Task: estimate the r2SCAN+rVV10 result for Y2C [P-3m1, No. 164].
Answer: calculated bandgap in the monolayer limit 0.00 eV

Q: What does hybrid DFT (HSE06) give for YSbI6 [C2, No. 5]?
A: The calculated bandgap in the monolayer limit is 3.44 eV.

Q: What does r2SCAN+rVV10 give for Ba8Rh2N [C2/m, No. 12]?
A: The calculated bandgap in the monolayer limit is 0.00 eV.

Q: What does r2SCAN+rVV10 give for CuAlP2Se6 [R3, No. 146]?
A: The calculated bandgap in the monolayer limit is 1.78 eV and the calculated minimum direct band gap of the monolayer is 1.81 eV.

Task: estimate the hybrid DFT (HSE06) result for Cd(H2PO2)2 [C2/c, No. 15].
Answer: calculated bandgap in the monolayer limit 6.16 eV

Q: What does hybrid DFT (HSE06) give for RuSe2 [P21/m]?
A: The calculated bandgap in the monolayer limit is 1.68 eV.

Task: estimate the r2SCAN+U+rVV10 result for Ni3Ge2O5(OH)4 [P31m].
Answer: calculated bandgap in the monolayer limit 2.57 eV

Task: estimate the hybrid DFT (HSE06) result for BiSeBr [P63mc].
Answer: calculated bandgap in the monolayer limit 2.25 eV

Q: What does r2SCAN+rVV10 give for AuInS2 [Pccm, No. 49]?
A: The calculated bandgap in the monolayer limit is 2.99 eV and the calculated SOC-included band gap E_g of the monolayer is 2.78 eV.

Task: estimate the hybrid DFT (HSE06) result for CdSnBr4 [C2/m, No. 12].
Answer: calculated bandgap in the monolayer limit 3.37 eV

Q: What does hybrid DFT (HSE06) give for C10H8Cl2MnN2 [Pban, No. 50]?
A: The calculated bandgap in the monolayer limit is 2.12 eV.

Q: What does hybrid DFT (HSE06) give for GeAsP [C2, No. 5]?
A: The calculated bandgap in the monolayer limit is 2.50 eV.

Q: What does hybrid DFT (HSE06) give for ZrSeS2 [P21/m, No. 11]?
A: The calculated bandgap in the monolayer limit is 1.34 eV.

Q: What does r2SCAN+rVV10 give for ZrSeSBr2 [P-1, No. 2]?
A: The calculated bandgap in the monolayer limit is 1.87 eV and the calculated minimum direct band gap of the monolayer is 1.94 eV.

Q: What does r2SCAN+rVV10 give for AlSbSe3 [Cmc21, No. 36]?
A: The calculated bandgap in the monolayer limit is 1.86 eV, the calculated minimum direct band gap of the monolayer is 2.09 eV and the calculated SOC-included band gap E_g of the monolayer is 1.75 eV.

Task: estimate the hybrid DFT (HSE06) result for AlTe [P63/mmc].
Answer: calculated bandgap in the monolayer limit 2.45 eV